Ca3CoSi2O8 (space group C2/c) by PBE+U => theoretical gap between occupied and unoccupied bands at the sampled k-points (may overestimate the band gap, reported as 0 below 0.1 eV) 2.93 eV
HoVB4 (space group Pbam) by GGA-PBE (remark: 4f levels left out) => theoretical gap between occupied and unoccupied bands at the sampled k-points (may overestimate the band gap, reported as 0 below 0.1 eV) 0.00 eV
CdCo2GeO5 (space group P4/nmm) by PBE+U => theoretical gap between occupied and unoccupied bands at the sampled k-points (may overestimate the band gap, reported as 0 below 0.1 eV) 1.36 eV
Cu2NiF4 (space group Imma) by PBE+U => theoretical gap between occupied and unoccupied bands at the sampled k-points (may overestimate the band gap, reported as 0 below 0.1 eV) 0.00 eV
Cd4Mn7CoO16 (space group P-4m2) by r²SCAN => theoretical gap between occupied and unoccupied bands at the sampled k-points (may overestimate the band gap, reported as 0 below 0.1 eV) 0.00 eV
Mn9Co2ZnO16 (space group C2) by PBE+U => theoretical gap between occupied and unoccupied bands at the sampled k-points (may overestimate the band gap, reported as 0 below 0.1 eV) 1.22 eV
GdMoC3 (space group Pmmn) by PBE+U => theoretical gap between occupied and unoccupied bands at the sampled k-points (may overestimate the band gap, reported as 0 below 0.1 eV) 0.00 eV
Li2SrV2O7 (space group Cmcm) by PBE+U => theoretical gap between occupied and unoccupied bands at the sampled k-points (may overestimate the band gap, reported as 0 below 0.1 eV) 0.46 eV
triclinic BiNiO3 by r²SCAN => theoretical gap between occupied and unoccupied bands at the sampled k-points (may overestimate the band gap, reported as 0 below 0.1 eV) 0.46 eV